DFT results

At the revTPSS level, tetragonal vanadium cobalt nickel silicide VCoNiSi₆ (I4mm, No. 107) (+3% (001) biaxial strain, out-of-plane dimension fixed) shows an electronic density of states near the Fermi level (within about 0.2 eV) of 0.364 states/eV per atom.

At the PBE level, orthorhombic intermetallic TiWCu₂ (Pmm2, No. 25) shows an electronic density of states near the Fermi level (within about 0.2 eV) of 0.814 states/eV per atom and an avg. Fermi velocity vF of 3.703 10⁵ m/s.

At the PBE level, tetragonal Zn₄SSe₃ (P4/mmm, No. 123) (remark: doubtful) shows an electronic density of states near the Fermi level (within about 0.2 eV) of 0.244 states/eV per atom.

At the LDA level, tetragonal intermetallic Ti₃Ga (I4/mmm, No. 139) shows an electronic density of states near the Fermi level (within about 0.2 eV) of 0.922 states/eV per atom and an avg. Fermi velocity vF of 2.627 10⁵ m/s.

According to optB88-vdW, orthorhombic HfVAsP (Imm2, No. 44) has an electronic density of states near the Fermi level (within about 0.2 eV) of 0.659 states/eV per atom, an avg. Fermi velocity vF of 1.974 10⁵ m/s, a spin polarization near EF of -20.24 % and a maximum spin magnetic moment on a single atom of 0.567 μ_B.

At the SCAN level, cubic lanthanum vanadium trioxide (Pm3̄m, No. 221) shows an electronic density of states near the Fermi level (within about 0.2 eV) of 0.555 states/eV per atom.

According to LDA, tetragonal zirconium ruthenium nickel silicide ZrRuNiSi₂ (I4̄m2, No. 119) has an electronic density of states near the Fermi level (within about 0.2 eV) of 0.499 states/eV per atom.

According to PBEsol, tetragonal strontium hafnium niobium oxide Sr₂HfNbO₆ (P4/mmm, No. 123) has an electronic density of states near the Fermi level (within about 0.2 eV) of 0.214 states/eV per atom.